Calculated properties

crystal; system; method; remark; core-level Mo 3d5/2 binding energy (from the Fermi level, calibrated to one measured line) [eV]; core-level Mo 3d5/2 binding-energy shift (relative to the substrate's own line) [eV]; initial-state part of the Mo 3d5/2 shift (relative to the substrate's own line) [eV]; final-state (screening) part of the Mo 3d5/2 shift (relative to the substrate's own line) [eV]
adsorbate-free Mo(110); "surface Mo atom (bonded to 10 Mo, and to S of the adsorbate; level with the adsorbate-free surface's top heavy atom; one of 2 alike) beside intact adsorbed BuSH, coverage 0.89 per nm²"; r2SCAN ΔSCF on r2SCAN+rVV10 geometries; "its lab check passed, but had no case like this; at best metastable, as a reacted form is lower"; 227.70; -0.19; -0.09; -0.10